DFT results

amorphous indium-gallium oxide (1:1 In:Ga), In atom (bonded to 6 O; 3.88 Å from the defect) at an O vacancy holding one H (charge +1; as H on metal; the missing O was bonded to 1 In and 2 Ga; nearest metals Ga at 1.9 Å, In at 2.2 Å, Ga at 2.4 Å, Ga at 2.9 Å and Ga at 3.5 Å) | r²SCAN (remark: not checked against measurements; a learned potential made the glass; without the cell's charged background, about 0.2 eV higher per unit of positive charge; with the core hole its sign may differ) | In 1s BE shift (initial state only) vs. mean In BE of the defect-free film: 0.23 eV | initial-state indium 1s core-electron binding energy minus that of the same atom without the defect: 0.24 eV
hexafluoroacetylacetone (enol) adsorbed on bare hexagonal La2O3(0001), associative (non-dissociative) adsorption at 0.83 nm⁻² | rev-vdW-DF2//r²SCAN+rVV10 (remark: not checked against measurements) | adsorption energy (negative if bound): -1.89 eV